With r2SCAN+rVV10, we obtain for BeBr4InRb in P2_1/m an energy above hull (E_hull) of 6 meV atom⁻¹, a cohesive energy of the solid of 3.20 eV atom⁻¹ and a density ρ of 4.05 g cm⁻³.
With r2SCAN+rVV10, we obtain for Cl10Hg3Rb4 in I4/mmm a m* of holes parallel to the (001) plane of 0.50 m₀.
With r²SCAN, we obtain for Fe15Ge in Cmmm a Drude plasma energy ħΩ_p of 4.33 eV, a square root of the mean-square Fermi velocity of 4.12 ×10⁵ m/s, a ρ·λ of 13.1 ×10⁻¹⁶ Ω m², a smallest principal plasma frequency of 4.17 eV, a maximum plasma frequency of 4.56 eV and a ρλ along the most favorable axis of 10.7 ×10⁻¹⁶ Ω m².
With r²SCAN, we obtain for Rh3Ru2 in C2/m a hyperbolic bandwidth of 0.00 eV and a ⟨ε_2^inter⟩ (800–2500 nm) of 91.
With r²SCAN, we obtain for Ir2La2Sn in Immm a tin 5s occupation number per atom of 1.3, a tin 5s band centre (filled states only, Fermi level at zero) of -7.84 eV, a tin 5p occupation number per atom of 2.7 and a tin 5p band centre (filled states only, Fermi level at zero) of -2.78 eV.
With r2SCAN + SOC, we obtain for Br5Cs2ITh in I4mm a valence-band spin splitting of 0.00 meV and an energy separation of the spin-split conduction bands of 2 meV.
With r2SCAN+rVV10 shifted to the HSE06 gap, we obtain for AsBaInO in Pmc2_1 a long-wavelength limit of the optical refractive index n_∞ of 2.49, an optical dielectric constant of 6.20, a n at 589 nm of 2.86, a birefringence Δn at long wavelengths of 0.429, an optical birefringence at 589 nm of 0.868 and a direct-transition absorption onset at α = 1 × 10⁴ cm⁻¹ of 2.00 eV.
Calculations on AuGe in P63/mmc with r²SCAN yield a product of resistivity and electron mean free path along the least favourable axis of 11.4 ×10⁻¹⁶ Ω m².